First-principles data

Formula	Space group	Case	Functional	Remark	Result	measured
rhombohedral BiI3	R-3	sheet, 3 layers	DFT-LDA	-	EA 4.19 eV	-
Ga3TeSe2	Cm	-	PBE+D3(BJ)	-	average spacing between adjacent layers 8.100 Å	-
CdPbSSe	R3m	neutral Pb-site vacancy (V_{Pb}), calculated in a cell of 28 atoms	r²SCAN+rVV10	-	largest atomic spin magnetic moment 0.000 Bohr magnetons	-
Li2TaNbO6	R-3	-	MACE-MPA-0+D3(BJ) (machine-learned potential)	-	C44 106.7 GPa; Voigt-Reuss-Hill Poisson ratio ν_VRH 0.231; isotropic aggregate VP 6.827 km/s; transverse acoustic velocity vT in polycrystalline form 4.040 km/s; θD from elastic constants 603.2 K	-
Ta2NbC3	C2/m	-	PET-OMAD-S (machine-learned potential)	-	bulk modulus B0 298 GPa	-
Hf3CN2	C2/m	(100) surface, 9.7 Å film	DFT (PBE)	-	WF 3.40 eV	-
Ta3HfO8	Pmmm	-	DFT (PBEsol)	-	lattice constant a 2.973 Å; b-axis lattice constant 6.895 Å; unit cell dimension c 6.962 Å; crystal density 9.881 g/cc; nearest-neighbor distance averaged over all atoms 2.021 Å; O–neighbour distance averaged over the 3 closest atoms 2.054 Å	-
Al2RhIr	P4/mmm	neutral Al-on-Rh antisite defect (Al_{Rh}), 32-atom supercell, elemental reference states	DFT (PBEsol)	-	formation energy 2.73 eV	-
NiPdSi2	Pmn21	Zn at the Si position (Zn_{Si}) (site 2 of 2), 1-in-16 replacement	DFT (PBE)	-	substitution energy E_sub 0.13 eV	-
ilmenite SnMgO3	-	(0001) face, 4.7 Å thick film	DFT (PBE)	-	theoretical smallest direct gap 3.294 eV	-
AuInSn2	-	(110) film, about 7 Å thick (on the ordered crystal's own axes), with Pd for the outermost In	DFT (PBEsol)	doubtful	DOS near EF (about ±0.2 eV) 0.529 states/eV per atom	-
Mg2ZnO3	P-3m1	(10-10) surface, 10.4 Å film	DFT (PBEsol)	-	nearest-neighbor distance averaged over all atoms 1.991 Å; separation of the film's two opposite outermost atomic planes 9.455 Å; shortest interatomic distance d_min 1.872 Å	-
SnSi5	P-3m1	neutral Si vacancy (site 2 of 5), 36-atom cell	DFT (PBEsol)	-	DOS near EF (about ±0.4 eV) 0.187 states/eV per atom	-
ThCr2Si2-type BaRh2As2	I4/mmm	-	DFT (PBEsol)	-	average volume per atom 20.7 Å³/atom	-
β-SnTe	-	(001) face, 18.9 Å thick film	HSEsol	doubtful: the step to a band edge, which was taken from another method's bands, may not hold here	EA 3.77 eV	SnTe (Fm-3m): electron affinity 4.2 eV (8e+20 carriers per cm³, from Al-Al2O3-SnTe junction, tunnelling)
PtSnSSe3	P3m1	As at the Se position (As_{Se}) (site 1 of 3), 1-in-12 replacement	r²SCAN+D3(BJ)-ATM	doubtful: it includes the strain energy of another functional's geometry	substitution energy E_sub 0.74 eV	-
ZrHfO4	P21/m	(010) face, 5.4 Å thick film	DFT (PBE)	doubtful: it includes the strain energy of another functional's geometry	specific surface energy 1.56 J/m2	-
AlGaAu	R-3m	-	DFT (PBEsol)	-	formation energy -0.36 eV per atom	-
LiAuTe4	P2/c	-	DFT (PBEsol)	-	lattice constant a 8.901 Å; b-axis lattice constant 4.379 Å; unit cell dimension c 10.01 Å; crystal density 7.217 g/cc; nearest-neighbor distance averaged over all atoms 2.698 Å; angle β between the conventional lattice vectors a and c 122.6 deg	-
Pd3Al2	I4/mmm	-	PET-OMat-S (machine-learned potential)	-	formation energy -0.83 eV per atom	-
In2SeS	Cm	free-standing 2D crystal, number of layers: 2	HSE06@PBE	-	theoretical smallest direct gap 1.883 eV	-
Si2N2O	Cmc21	neutral H interstitial, 40-atom cell	HSE06@PBE	-	theoretical largest Eg near the Fermi energy 4.673 eV; theoretical highest occupied to lowest unoccupied eigenvalue gap 4.673 eV; total magnetization of the cell 1 Bohr magnetons; largest atomic spin magnetic moment 0.256 Bohr magnetons	-
pyrite-type PdS2	-	-	SevenNet-0 (machine-learned potential)	-	formation energy -0.20 eV per atom	PdS2 (Pbca): formation enthalpy -81.2 kJ/mol (298 K)
tetragonal WSi2	-	(101) face, 14.9 Å thick film	MACE-MPA-0 (machine-learned potential)	-	specific surface energy 2.24 J/m2	-
GaNi2As	Pmn21	-	DFT-LDA	doubtful: it includes the strain energy of another functional's geometry	formation energy -0.37 eV per atom	-
GaIn2As3	I-4m2	(100) face, 8.4 Å thick film	HSE06 hybrid DFT	-	theoretical smallest direct gap 1.564 eV	-
B2 AlCo	Pm-3m	neutral H interstitial defect (H_{i}), calculated in a cell of 32 atoms	DFT (PBE)	-	displacement d_max of the most displaced host atom 0.108 Å	-
W2S3Se	P2/m	free-standing 2D crystal, 1 monolayer	PBE0@PBE	doubtful	EA 3.29 eV	-
ZrSSe	P-6m2	Sb substituting for Se, 1 in 8	DFT-LDA	-	DOS near EF (about ±0.4 eV) 0.501 states/eV per atom	-
BiMg	-	(11-20) surface slab, roughly 9 Å in thickness, outermost Mg sites occupied by Pb	r²SCAN+D3(BJ)	-	DOS near EF (about ±0.2 eV) 0.414 states/eV per atom	-
Zn3Hg2S5	R3m	-	r2SCAN meta-GGA	-	theoretical bandgap energy 0.71 eV	-
MnP-type NiSi	Pnma	(100) surface, 7.6 Å film	DFT (PBE)	-	WF 4.64 eV	NiSi (Pnma): work function 4.82 eV